hybrid DFT (HSE06) gives Mn substituting for Si in beta-trisilicon tetranitride (P6<sub>3</sub>/m) (charge 0, spin 3/2, about Cs symmetry, nucleus: Si with 4 N at 1.72 to 1.73 Å, 3.03 Å from the atom with the most spin) (remark: the isotropic part lacks core polarization) an isotropic hyperfine interaction with the ²⁹Si nucleus of -3.28 MHz and a silicon-29 dipolar hyperfine coupling constant (A∥ − A<sub>iso</sub>)/2 of -0.71 MHz. DD-RSH-CAM predicts that a Ni interstitial in FeSi-type ruthenium monosilicide (P2<sub>1</sub>3) (remark: a lower state may be missing; a further charge may be stable; this method missed its lab check) has a maximum stable charge state, q<sub>max</sub> of 1 e.